Simulation summary

- low-density a-InGaZnO4 (ρ = 5.24 g/cm³), O atom (bonded to 1 In, 1 Ga and 1 Zn; 3.10 Å from the defect) at an O vacancy holding two H (charge +2; as one H on metal and a hydroxyl; the missing O was bonded to 2 In and 1 Ga; nearest metals Ga at 1.8 Å, In at 2.3 Å, In at 2.4 Å, Ga at 3.2 Å and In at 3.4 Å): r2SCAN (remark: not checked against measurements; a learned potential made the glass; without the cell's charged background, about 0.2 eV higher per unit of positive charge; with the core hole its sign may differ) initial-state O 1s binding-energy shift (relative to its element's mean in the defect-free film) 0.40 eV, initial-state O 1s binding-energy shift (relative to the same atom without the defect) 0.52 eV